Simulation summary

DFT (PBEsol) gives intermetallic CoPd [Pmmn, orthorhombic] a longest Co bond length in the first coordination shell of 2.915 angstrom.
DFT (PBE) predicts that MnFeTe2 (manganese iron telluride) [P-3m1, trigonal] (-1% [0001] uniaxial strain) has a unit cell dimension a of 4.153 angstrom, a c-axis lattice parameter of 5.272 angstrom, a D_calc of 7.716 g/cm3, an average nearest-neighbor distance ⟨d_NN⟩ of 2.655 angstrom, a shortest Te nearest-neighbour distance of 2.674 angstrom and a longest Te bond length in the first coordination shell of 2.803 angstrom.